Formula	Space group	Case	Theory	Calculated energy gap [eV]	experiment
anatase TiO2	I41/amd	-0.8% biaxial strain in the (001) plane	hybrid DFT (HSE06)	3.7	unstrained TiO2 (anatase, I41/amd): band gap = 3.2 eV (bulk value)